{"compound": "orthorhombic CsAu3Ga2", "space_group": "Pnma, #62", "method": "r²SCAN", "formation energy [eV per atom]": -0.35}
{"compound": "trigonal La2Rh3PdSn2", "space_group": "P3m1, #156", "method": "r²SCAN", "colour CIELAB (L*)": 76, "colour CIELAB (a*)": 0.00, "colour CIELAB (b*)": 3, "colour CIELAB (C*)": 3}
{"compound": "tetragonal SrFeSn3", "space_group": "I4mm, #107", "method": "r²SCAN", "interband ε2 (3 eV)": 14, "interband ε2 (5 eV)": 7.0}
{"compound": "tetragonal Cu4Ag", "space_group": "P4/nmm, #129", "method": "r²SCAN", "nearest neighbours (Cu–Cu) [Å]": 2.48, "nearest neighbours (Ag–Ag) [Å]": 2.72}
{"compound": "LiAlSi2O6", "space_group": "C2/c", "method": "r²SCAN", "electrons per atom (filled shells, Al 3p)": 0.7, "band centre from the valence band top (filled shells, Al 3p) [eV]": -4.18, "electrons per atom (filled shells, Si 3p)": 0.9, "band centre from the valence band top (filled shells, Si 3p) [eV]": -4.60, "electrons per atom (filled shells, O 2p)": 5.2, "band centre from the valence band top (filled shells, O 2p) [eV]": -2.76}
{"compound": "C14 GdRu2", "method": "r²SCAN", "states at the Fermi level [per eV per atom]": 0.97}
{"compound": "triclinic Gd10C4Cl17", "space_group": "P-1, #2", "method": "r²SCAN+rVV10", "magnetic moment [μB per atom]": 0.00}
{"compound": "Sc5GeTe5", "space_group": "C2/m", "method": "r²SCAN+rVV10", "states at the Fermi level per eV per atom of its element (Sc 3d)": 0.50, "states at the Fermi level per eV per atom of its element (Ge 4s)": 0.001, "states at the Fermi level per eV per atom of its element (Ge 4p)": 0.059, "states at the Fermi level per eV per atom of its element (Te 5s)": 0.001, "states at the Fermi level per eV per atom of its element (Te 5p)": 0.039}